{"compound": "Ti4RuPt", "space_group": "P4/mmm", "method": "MACE-MPA-0 (machine-learned potential)", "remark": "without LO-TO splitting", "highest-frequency Γ mode without LO–TO splitting [cm⁻¹]": 322}
{"compound": "MnFe14Si", "space_group": "Cmmm", "system": "+1.5% uniaxial strain along [100]", "method": "DFT-PBEsol", "atomic volume [Å3/atom]": 10.8}
{"compound": "C18H16Cl2N4Pd", "space_group": "P-1", "system": "at 0.5 GPa", "method": "DFT (LDA)", "remark": "doubtful", "direction-averaged hole mass mh (harmonic mean) [m_0]": 6.790}
{"compound": "B2Al4N3As3", "space_group": "Cm", "method": "PET-OMAD-S (machine-learned potential)", "lowest optical phonon frequency at Γ (imaginary shown as negative) [cm⁻¹]": -261.3}